Calculated properties

monoclinic Ba8Ti3SiS16 [No. 6] / r²SCAN / formation energy: -2.06 eV per atom
Cs2SnBiAs [C2/m] / r²SCAN / formation energy: -0.51 eV per atom